Within PBE, Al3GaO6 (space group R32, No. 155) (ordering with R32 symmetry, 46% of pairs unlike) is found to have an energy per atom referenced to the R3 atomic arrangement of 1.870 meV/atom.